Calculated properties

r²SCAN+rVV10 run on Ge(001) surface with a 2×1 surface unit cell and H termination, reaction GeH3SiH3(g) + H* → GeH3* + SiH4(g) (exchange with a surface group; the two bonds swap partners) at a surface Sn atom next to Ge, in-plane supercell area 2.56 nm² (remark: not checked against measurements; the path's product lies well above the lowest) finished: activation energy of the reverse reaction starting from the adsorbed products = 0.91 eV
r²SCAN+rVV10 run on non-crystalline Y2Si2O7, reaction Si-O + NH3 → Si-NH2 + H-O of one molecule with one Si-O bond, for cleavage of one 1.65 Å bond chosen for its low final-state energy, with attack on Si bound to 4 O and the leaving O bridging 1 Si and 2 Y at 92° and 122° to the cleaved bond (remark: barely checked against measurements; a learned potential made the glass; other bonds change too; probably about 0.2 eV too low, to judge by coupled cluster on molecules; the search is unsure in glasses with a metal) finished: transition state energy ETS (referenced to the free gas and pristine glass) = 2.07 eV
r²SCAN run on rutile GeO2 (P42/mnm), bromine interstitial, in the most stable geometry along its diffusion pathway (remark: a rival form or path lies close; not checked against measurements) finished: charge-state -1 relaxation volume, Fermi level pinned to the valence band edge = 25.5 Å^3, relaxation volume of the defect with charge -1, electron chemical potential at the CBM = 17.2 Å^3
PBEsol ΔSCF on r²SCAN+rVV10 geometries run on distorted cubic TaN(100) without adsorbates, C atom (in C12H30N4W; bonded to 3 H and C; one of 6 alike) of reacted W(NtBu)2(NMe2)2 (split into C10H24N3W (on N and Ta) and C2H6N (on Ta)), areal coverage of 0.65 per square nanometer (remark: not checked against measurements; the thin slab distorts; the surface is metastable, as it has a lower form; the slab is probably too thin, so it may be 0.4 eV off; other products may be lower; the hole is probably overscreened in this small cell) finished: core-level C 1s binding-energy shift (relative to C bonded to 3 H and C in gaseous W(NtBu)2(NMe2)2, after adding the adsorbate-free surface's work function) = -1.07 eV
r²SCAN run on ordered Hf0.5Zr0.5O2 (P21), rhodium replacing zirconium, alloy with ordered site occupancies (remark: the spin is unsure) finished: N_unpaired (q = -3) = 0.0, N_unpaired (q = -5) = 0.0, Rh site-projected magnetic moment inside the PAW augmentation sphere, defect charge +3 = 0.56 μB, Rh site-projected magnetic moment inside the PAW augmentation sphere, defect charge +2 = 1.36 μB, Rh site-projected magnetic moment inside the PAW augmentation sphere, defect charge +1 = 1.10 μB, Rh site-projected magnetic moment inside the PAW augmentation sphere, defect charge 0 = 0.69 μB
r²SCAN+rVV10 run on pristine W(110), surface W atom (bonded to 10 W, and to N and Ti of the adsorbate; 0.1 Å above the adsorbate-free surface's top heavy atom) beside the adsorbed product of the step Ti(NMe2)3* → Ti(NMe2)2* + NMe2* (earlier: Ti(NMe2)4 dissociates at its bond to NMe2), areal coverage of 0.88 per square nanometer (remark: the product may have lower forms) finished: shortest W–W bond = 2.70 angstrom, longest W-W bond distance = 3.22 angstrom, tungsten–nitrogen bond distance to the adsorbate = 2.23 angstrom, tungsten–titanium bond distance to the adsorbate = 3.10 angstrom
HSE06-D3(BJ)//r²SCAN+rVV10 run on amorphous GaF3, ligand transfer F* + SiCl2(CH3)2 → Cl* + SiFCl(CH3)2, which hands Cl to a top Ga atom (originally bonded to 5 F), 1.39 nm² cell (remark: r2SCAN+rVV10 missed its lab check on barriers; a more strongly bound state lies off this path; one site of one small amorphous model) finished: highest overall barrier between any state and a later state, with the desorption step counted = 0.36 eV
PBEsol ΔSCF on r²SCAN+rVV10 geometries run on amorphous Al2O3 bearing 7.2 OH groups per square nanometer, C atom (bonded to 2 H and 2 C) of intact adsorbed (3-aminopropyl)triethoxysilane, areal coverage of 0.45 per square nanometer (remark: its lab check passed, but had no case like this; one small patch, and a learned potential made the glass; the surface is metastable, as it has a lower form) finished: C 1s BE (vs. E_vac of the adsorbate-free surface, one-point calibration to experiment) = 290.26 eV
HSE06 on r²SCAN+rVV10 geometries run on ZrO2:Nd (Pca2₁, 6.25% cation-site substitution, 1.56% of O sites vacant for charge balance), Zr30Nd2O63 SQS (one configuration), (111) film strained biaxially by 0%, collective polarization reversal, o-t-o path (remark: 4f levels left out) finished: calculated Eg (at the transition state) = 4.95 eV
r²SCAN+rVV10 run on bare buckled-dimer Ge(100)-p(2×2) surface, band of the Ge-Cl stretch of Cl bonded to Ge (2 modes per cell) at the reacting site after the step MoO2Cl* → MoO2* + Cl* (earlier: MoO2Cl2 dissociates at its bond to Cl), 1.3 nm² per periodic cell (remark: not checked against measurements; the product may have lower forms) finished: surface-normal component of the infrared intensity per cell = 23 km/mol
PBEsol at r²SCAN's lattice run on 4H-SiC (P63mc), complex of interstitial carbon and interstitial carbon, 4H polytype, charge +1, Cs symmetry, local vibrational mode: the 3rd highest of 4, shared by the defect's C and C finished: harm. freq. = 1198 1/cm
a mean-field microkinetic model on rev-vdW-DF2 (worse than guessing on published processes) run on thermal atomic layer deposition of Ni on Ni(111) from NiCl2 and HCHO, with NiCl2 dosed first, doses: 10 Pa for 2 s then 100 Pa for 10 s, with 5 s purges (remark: this model missed its lab check; growth may be false or begin too cold, as the functionals may put it too far downhill; may miss an oxide, with no Hubbard U; saturation is unsure, as dense layers rebuild the surface; unlimited, CVD-like growth from an endless supply of gas, with solid C favoured) finished: net Ni loading per cycle at T = 400 °C = 2.0 atoms/nm²
HSE06 on r²SCAN geometries run on amorphous In-Zn mixed oxide with a molar In-to-Zn ratio of 2:1, O atom (bonded to 3 In and 1 Zn; 3.29 Å from the defect) at an O vacancy holding one H (charge +1; as H on metal; the missing O was bonded to 4 In; nearest metals In at 1.9 Å, In at 2.4 Å, In at 2.4 Å, In at 2.8 Å and Zn at 3.5 Å) (remark: such values missed their lab check; a learned potential made the glass) finished: NQCC C_Q for ¹⁷O = 1.81 MHz
r²SCAN run on cubic InSb (F-43m), pure shear stress on the (111) plane in the [-1-12] direction (remark: not checked against measurements) finished: engineering shear strain at peak shear stress = 28 %
HSE06 run on zircon-type ZrSiO4, interstitial tungsten (W(i)) diffusion, path: the lowest for long-range travel along one line, charge +2 (remark: a change of spin could lower the barrier; the supercell may bias an open shell's anisotropy; not checked against measurements) finished: lowest eigenvalue of the saddle-point elastic dipole tensor relative to the orientation-averaged ground state (positive for lattice expansion) = -3.9 eV, intermediate principal component of the activation elastic dipole, saddle point minus orientation-averaged ground state (positive if it expands the crystal) = 4.2 eV, largest eigenvalue of ΔPij = Pij(saddle) − ⟨Pij(ground state)⟩ averaged over orientations (positive for lattice expansion) = 11.1 eV
HISS run on V_PH complex close to the Al2O3/InP(001) (In-terminated) interface, interface 1 (cation-terminated upper (001) face of InP under Al2O3), 2.0 Å into InP (remark: one site in one model; a metastable level in HSE06; includes a wider rearrangement of the stack; the same calculation in HSE06 missed its lab check) finished: defect transition level (+1/0) above EV of InP = 0.14 eV
RPBE//rev-vdW-DF2 run on loss of one O atom from adsorbed MoOCl4 to the Mo(110) surface, leaving MoCl4* and O*, at a CO precoverage of 10.7 per nm², slab cell with a surface area of 1.12 nm² (remark: a pose with a barely broken bond is lower; an adsorbed state may be short-lived; it may split as it lands; the layer rearranges into a higher form than its reference, and a lower one may exist; only an estimate, as no saddle converged; the reactant is unbound in this method, so this means little) finished: activation energy from the adsorbed reactant = 2.50 eV
rev-vdW-DF2 run on otherwise hydrogen-covered silicon (110) face, band of the twist of BH2 bonded to two Ge (mixed with the wag of H bonded to B and Ge; one mode per cell) at the reacting site after the step B2H6(g) → BH3* + BH3(g) (at two bonded surface atoms (bare Ge and bare Ge)), 1.3 nm² per periodic cell (remark: the product may have lower forms) finished: harm. freq. = 945 1/cm
HSE06 on r²SCAN geometries run on amorphous Ga2O3 (a-Ga2O3), O atom (bonded to 3 Ga at 1.82 to 1.93 Å) (the higher in coupling of 2 such), defect-free, melt-quenched sample 7 (remark: such values missed their lab check; a learned potential made the glass) finished: NQCC C_Q for ¹⁷O = 6.35 MHz
transition-state theory on r²SCAN+rVV10 run on α-cristobalite SiO2(101) with 4.9 single silanols per nm², reaction O-Mn(C5H5)* + H2S → O-Mn(SH)* + CpH (co-reactant's ligand exchange; following O-H* + MnCp2 → O-Mn(C5H5)* + CpH; the grafted Mn is bonded to one O and one OH of the surface), 1.63 nm² cell (remark: this method missed its lab check on barriers; the reference surface isn't in its lowest form; the reference surface relaxed to a lower form) finished: common logarithm of the rate constant in s⁻¹ for the adsorbed reactant to cross the barrier at 300 °C = 9.5, common logarithm of the rate constant in s⁻¹ for the adsorbed reactant to cross the barrier at 400 °C = 9.9
ωB97M-V/SMD//B3LYP-D4 with 12 explicit outer waters plus a DLPNO-CCSD(T) correction found without them run on the aqueous equilibrium [Bi(H2O)8]³⁺ + Br⁻ ⇌ [BiBr(H2O)7]²⁺ + H2O (remark: the same calculation in ωB97M-V/SMD missed its lab check; the method's mean absolute error on like measurements is 2.3 log units) finished: log₁₀ K_bind (25 °C) = 2.0
r²SCAN+rVV10 run on in-plane O_Te–O_Te neighbour pair in unsupported monolayer 2H-MoTe2 (remark: such values missed their lab check) finished: ε(+/0) − Ev = -0.26 eV, Ec − ε(+/0) = 1.43 eV, absolute (+1/0) transition level (vacuum level = 0) = -5.34 eV, ε(0/-) − Ev = 1.25 eV, Ec − ε(0/-) = -0.08 eV, absolute (0/-1) transition level (vacuum level = 0) = -3.83 eV
rev-vdW-DF2 run on NiCp(NO) adsorbed on Ni-terminated δ-Ni2Si(100) (axes b < a < c) precovered with 3.8 Cl per nm², slab cell with a surface area of 1.05 nm² (remark: the layer rearranges into a higher form than its reference, and a lower one may exist; an adsorbate's ring lies on the surface, and has nearly left its metal) finished: intra-adsorbate Ni–N bond length = 1.85 angstrom, intra-adsorbate N–O bond length = 1.19 angstrom
harmonic transition-state theory on rev-vdW-DF2 run on AlI3(a) → AlI2(a) + I(a) on Al-terminated Al3Ta(110) predosed to a coverage of 7.2 Br atoms/nm², slab cell with a surface area of 1.4 nm² (remark: this method missed its lab check on clean surfaces' barriers; the layer has a lower arrangement that the search missed; the surface itself rearranges; counts from the reactant's rearranged layer; may include a further rebuilding of the surface; any barrier to entering the layer is left out; may be too fast, as any rise to the separated fragments isn't counted) finished: log10 of the reactive sticking coefficient at 300 °C, neglecting site blocking by the layer = -1.7
ωB97M-V//ωB97X-D3(BJ) run on the gas-phase protolysis In(CH3)2(OH) + H2O → In(CH3)(OH)2 + CH4 (remark: this method missed its lab check on activation energies) finished: Δ‡H at 298 K (singlet PES, referenced to separated reactants) = 58.2 kJ/mol
r²SCAN run on amorphous InGaZnO_x (In/Ga/Zn molar ratio 2/3/1), Ga atom (neighbours O at 1.82, 1.87 and 1.89 Å; nearest metal Zn at 2.79 Å; 2.0 Å from the defect) with the most spin in its sphere at an O vacancy (charge +1; the missing O was bonded to 1 In and 2 Ga; nearest metals In at 1.4 Å, Ga at 2.0 Å, Ga at 2.4 Å, In at 3.3 Å and Zn at 3.5 Å) (remark: not checked against measurements; a learned potential made the glass; this method's Ga and In couplings were 30 to 70% too small in two measured radicals; the isotropic part lacks core polarization; this form is never the stable one in HSE06) finished: A_iso(⁶⁹Ga) = 1337 MHz, principal value of A(⁶⁹Ga) with the smallest magnitude = 1275 MHz, principal ⁶⁹Ga HFCC (middle in magnitude) = 1276 MHz, largest-magnitude ⁶⁹Ga A-tensor principal component = 1459 MHz
RPBE-D3//r²SCAN+rVV10 run on AlMe2Cl adsorbed on fluorinated rutile SnO2(110), with 4.7 terminal F and 4.7 bridging F per nm², coverage 0.78 per nm², reacted: its Al on 2 F, rearranged, and in the adsorbate 1 Al-C bond opened and 1 C-C bond formed (remark: not checked against measurements; electrons probably enter the slab's conduction band, so it's sensitive to the cell and method; depends on the slab's thickness) finished: reactive adsorption energy (against half a free [AlMe2Cl]2 molecule) = -2.97 eV
rev-vdW-DF2 run on reaction Al(CH3)2Cl* → Al(CH3)Cl* + CH3* on the Al/Rh termination of RhAl(110) precovered by F at 11.9 per nm², slab cell with a surface area of 1.01 nm² (remark: this method missed its lab check on clean surfaces' barriers; the surface itself rearranges; the layer rearranges into a higher form than its reference, and a lower one may exist; an adsorbed state may be short-lived; it may split as it lands; the layer has a lower arrangement that the search missed; the saddle has no imaginary mode on a rigid slab; may include a further rebuilding of the surface) finished: activation energy from the adsorbed reactant = 0.00 eV
BEEF-vdW on rev-vdW-DF2 geometries run on bare Ta(110), ordered monolayer of the phosphonic acid C7H9O3P (R-PO(OH)2 → RPO3H* + ½ H2, R = benzyl), 4.35 molecules per nm², 2 per cell (remark: this kind of calculation missed its lab check; such changes were mostly too negative) finished: Φ_coated − Φ_uncoated = -2.33 eV
transition-state theory with Eckart tunneling on PW6B95-D3(BJ)//ωB97X-D3(BJ) run on gas-phase formation of Nb(CH3O)3Cl2 and HCl from Nb(CH3O)2Cl3 and CH3OH by protonolysis (remark: the same calculation in ωB97M-V missed its lab check on rates) finished: log10 k at 100 °C (high-pressure limit, k in cm³ molecule⁻¹ s⁻¹) = -15.3, log10 k at 200 °C (high-pressure limit, k in cm³ molecule⁻¹ s⁻¹) = -15.1, log10 k at 300 °C (high-pressure limit, k in cm³ molecule⁻¹ s⁻¹) = -15.0, log10 k at 400 °C (high-pressure limit, k in cm³ molecule⁻¹ s⁻¹) = -14.9
r²SCAN run on amorphous In-Zn oxide (In:Zn = 5:1), In atom (with a share of the trapped electrons; neighbours O at 2.13, 2.13, 2.23 and 2.33 Å; nearest metal In at 2.85 Å; 3.5 Å from the defect) at interstitial H (charge -1; as a hydroxyl; nearest metals Zn at 2.5 Å, In at 2.6 Å, In at 2.9 Å, In at 2.9 Å and In at 3.0 Å) (remark: a learned potential made the glass; it may ionize in a larger cell; metals trap two of the electrons, and in HSE06 such forms are almost never as stable as charge +1) finished: excess s-electron population in the atomic sphere over that of the same atom in the absence of the defect = 0.09
ωB97X-D3(BJ) run on the gas-phase oxidative addition Rh(Me-amd)(CO)2 + HBr → RhH(Me-amd)Br(CO)2, Me-amd: N,N'-dimethylacetamidinate finished: Rh Hirshfeld charge (first reactant) = 0.22 e, length of the reacting Br–H bond in the second reactant = 1.42 angstrom, MBO(Br–H) for the reacting bond in the second reactant = 0.99, Hirshfeld charge on Br in the second reactant = -0.10 e